Calculated properties

With binary-encounter-Bethe (BEB) theory on G0W0 levels//ωB97X-D3(BJ), we obtain for gaseous CH3CHF2 (name: 1,1-difluoroethane) (remark: not checked against measurements) a total electron impact ionisation cross-section at 200 eV of 6.30 Å², a total electron impact ionisation cross-section at 500 eV of 4.00 Å² and a total electron impact ionisation cross-section at 1000 eV of 2.51 Å².